Simulation summary

formula	symmetry	system	observed	theory	remark	result
N substitutional at the Te site of freestanding single-layer 2H-WTe2	-	-	-	rev-vdW-DF2	such values missed their lab check	transition level ε(0/+) measured from the VBM -0.20 eV; transition level ε(0/+) measured down from the CBM 1.30 eV; CTL (+1/0) w.r.t. vacuum -5.10 eV; transition level ε(-/0) measured from the VBM 0.50 eV; transition level ε(-/0) measured down from the CBM 0.60 eV; CTL (0/-1) w.r.t. vacuum -4.40 eV
alpha-aluminium oxide	-	Cr_i center	-	DD-RSH-CAM	a lower state may be missing; the guest may have taken a host atom's site; less sure for a partly filled d or f shell; the carriers may be the host's own; a charge may not be stable; the host's gap may be too wide; this method missed its lab check	transition level ε(3+/4+) measured from the VBM 0.80 eV; transition level ε(3+/4+) measured down from the CBM 9.18 eV
3C-silicon carbide	-	K_C center	-	HSE	a less sure level; may be too deep	transition level ε(0/+) measured from the VBM 2.08 eV; transition level ε(0/+) measured down from the CBM 0.14 eV
In on Sn's site in free-standing monolayer 1T-SnS2	-	-	-	dielectric-dependent range-separated hybrid r2SCAN	the defect holds the carrier little better than the perfect sheet does; the same atoms are lower as another defect; such values missed their lab check	transition level ε(+/2+) measured from the VBM 0.25 eV; transition level ε(+/2+) measured down from the CBM 3.34 eV; CTL (+2/+1) w.r.t. vacuum -7.78 eV
vanadium substituent on the Mo sublattice of unsupported monolayer 2H-MoS2	-	-	-	dielectric-dependent range-separated hybrid r2SCAN	such values missed their lab check	transition level ε(0/+) measured from the VBM 0.19 eV; transition level ε(0/+) measured down from the CBM 2.57 eV; CTL (+1/0) w.r.t. vacuum -6.47 eV; transition level ε(-/0) measured from the VBM 1.05 eV; transition level ε(-/0) measured down from the CBM 1.70 eV; CTL (0/-1) w.r.t. vacuum -5.61 eV
an adatom of F on free-standing monolayer 1T-ZrS2	-	-	-	dielectric-dependent range-separated hybrid r2SCAN	a shallow level, mostly set by the cell's size; depends on the cell's size; one charge is never the lowest in HSE06 (negative U); such values missed their lab check	transition level ε(-/0) measured from the VBM 0.63 eV; transition level ε(-/0) measured down from the CBM 2.23 eV; CTL (0/-1) w.r.t. vacuum -6.88 eV
indium aluminum arsenide (In3AlAs4)	P-43m, cubic	P_i center, chemically ordered alloy	-	HSE	a lower state may be missing; spin-orbit coupling matters here, and is left out; this method missed its lab check	transition level ε(0/+) measured from the VBM 0.84 eV; transition level ε(0/+) measured down from the CBM 0.20 eV
ferroelectric LN	-	Ru_Li center	-	r2SCAN with HSE06 band edges	less sure for a partly filled d or f shell; the host's gap is unsure	transition level ε(2+/3+) measured from the VBM 2.67 eV; transition level ε(2+/3+) measured down from the CBM 2.36 eV; transition level ε(+/2+) measured from the VBM 2.93 eV; transition level ε(+/2+) measured down from the CBM 2.10 eV
Cu2O	Pn-3m	N on O's site, in its lowest form at each charge	-	HSE	not checked against measurements	transition level ε(0/+) measured from the VBM 0.05 eV; d(ET − EV)/dp, +1/0 level -1 meV/GPa; d[EC − ε(+1/0)]/dP 25 meV/GPa
gallium(III) nitride (GaN)	-	Ru_i center	-	DD-RSH-CAM	a lower state may be missing; less sure for a partly filled d or f shell; this method missed its lab check	transition level ε(2+/3+) measured from the VBM 0.30 eV; transition level ε(2+/3+) measured down from the CBM 3.33 eV
nitrogen substituting for oxygen in amorphous InGaZnO4	-	O site with Zn–O = 1.91 Å and In–O = 2.16, 2.16, 2.29 Å before defect formation	-	HSE	a learned potential made the glass; not checked against measurements, and a related check on crystals missed; one site in one model	transition level ε(-/+) measured from the VBM 1.30 eV
indium(III) arsenide (InAs)	-	Ti_i center	-	DD-RSH-CAM	a lower state may be missing; spin-orbit coupling matters here, and is left out; less sure for a partly filled d or f shell; a charge may not be stable; this method missed its lab check	transition level ε(2+/3+) measured from the VBM 0.11 eV; transition level ε(2+/3+) measured down from the CBM 0.43 eV
Bi_i in a-SiCN:H ([H] = 39 at.%)	-	averaged over the lowest-energy site in each cell	-	PBEsol on r2SCAN geometries	not checked against measurements; the glass is a bond-switching model; inside a band	transition level ε(2+/3+) measured from the VBM -0.38 eV
zinc-blende ZnSe	F-43m	Cu on Zn's site	ZnSe (F-43m): defect level above the valence band = 0.6 eV (for Cu, acceptor), defect level below the conduction band = 1.98 eV (single crystal, for Cu, acceptor, Cu on Zn site, singly negative to neutral)	r2SCAN with HSE06 band edges + a polaron self-interaction correction	less sure for a partly filled d or f shell; the host's gap may be too narrow; this method missed its lab check	transition level ε(-/0) measured from the VBM 1.12 eV; transition level ε(-/0) measured down from the CBM 1.30 eV
an adatom of H on free-standing monolayer 1T-HfSe2	-	-	-	HSE	a shallow level, mostly set by the cell's size; depends on the cell's size; one charge is never the lowest in HSE06 (negative U); such values missed their lab check	transition level ε(0/+) measured from the VBM 1.11 eV; transition level ε(0/+) measured down from the CBM 0.26 eV; CTL (+1/0) w.r.t. vacuum -5.03 eV
rutile stannic oxide	-	B_O center	-	DD-RSH-CAM	the host's gap may be too wide	transition level ε(2+/3+) measured from the VBM 4.00 eV; transition level ε(2+/3+) measured down from the CBM 0.14 eV
m-hafnium dioxide	-	Pb_Hf center, μ_tot(q = +1) = 1 μB, μ_tot(q = 0) = 0 μB	-	HISS	the host itself traps this carrier about as well; this method missed its lab check	transition level ε(0/+) measured from the VBM 0.70 eV; transition level ε(0/+) measured down from the CBM 5.88 eV
zirconium oxide (ZrO2)	P42/nmc, tetragonal	W_Zr center	-	r2SCAN with HSE06 band edges	spin-orbit coupling matters here, and is left out; less sure for a partly filled d or f shell; the host's gap may be too narrow	transition level ε(+/2+) measured from the VBM 3.42 eV; transition level ε(+/2+) measured down from the CBM 2.28 eV; transition level ε(0/+) measured from the VBM 3.81 eV; transition level ε(0/+) measured down from the CBM 1.90 eV; transition level ε(4-/0) measured from the VBM 4.99 eV; transition level ε(4-/0) measured down from the CBM 0.72 eV
interstitial O in a non-crystalline In-Ga-Zn mixed oxide (In:Ga:Zn = 2:1:3 by moles of metal)	-	at a site where it rests at charge 0 as a peroxide ion, with O bonded to Zn at 1.90 Å, Zn at 2.05 Å, and O bonded to Zn at 2.08 Å, Zn at 2.12 Å, In at 2.14 Å	-	HSE	a learned potential made the glass; not checked against measurements, and a related check on crystals missed; one site in one model	transition level ε(2-/0) measured from the VBM 1.29 eV
Cr interstitial impurity inside a free-standing trigonal-prismatic (2H) MoSe2 monolayer	-	-	-	HSE	the same atoms are lower as another defect; such values missed their lab check	transition level ε(+/2+) measured from the VBM -0.19 eV; transition level ε(+/2+) measured down from the CBM 2.17 eV; CTL (+2/+1) w.r.t. vacuum -5.91 eV; transition level ε(0/+) measured from the VBM 0.74 eV; transition level ε(0/+) measured down from the CBM 1.24 eV; CTL (+1/0) w.r.t. vacuum -4.98 eV
monoclinic gallia	-	Ni_Ga center, Wyckoff letter i, multiplicity 4, bonded to 6 O, mean bond length 2.00 Å	-	r2SCAN with HSE06 band edges	less sure for a partly filled d or f shell; the host's gap may be too narrow; this method missed its lab check	transition level ε(0/+) measured from the VBM 1.63 eV; transition level ε(0/+) measured down from the CBM 2.56 eV; transition level ε(-/0) measured from the VBM 2.27 eV; transition level ε(-/0) measured down from the CBM 1.92 eV
beta-silicon nitride	P63/m, hexagonal	(Mg_Si–V_N) defect complex, N site type: 3 × Si at mean 1.73 Å, spin polarization 1 μB at q = 0 and 0 μB at q = -1	-	HSE	one charge is never the lowest (negative U)	transition level ε(-/0) measured from the VBM 0.96 eV; transition level ε(-/0) measured down from the CBM 4.81 eV
Ti on an outer site of S in free-standing monolayer TiS3	-	-	-	r2SCAN+rVV10 + spin-orbit coupling	such values missed their lab check	transition level ε(+/2+) measured from the VBM -0.35 eV; transition level ε(+/2+) measured down from the CBM 0.87 eV; CTL (+2/+1) w.r.t. vacuum -5.94 eV; transition level ε(0/+) measured from the VBM 0.25 eV; transition level ε(0/+) measured down from the CBM 0.27 eV; CTL (+1/0) w.r.t. vacuum -5.33 eV
indium–nitrogen-vacancy complex, with indium on the boron sublattice, in a free-standing hexagonal BN monolayer	-	-	-	HSE	such values missed their lab check	transition level ε(0/+) measured from the VBM 1.55 eV; CTL (+1/0) w.r.t. vacuum -5.02 eV; transition level ε(-/0) measured from the VBM 3.45 eV; CTL (0/-1) w.r.t. vacuum -3.11 eV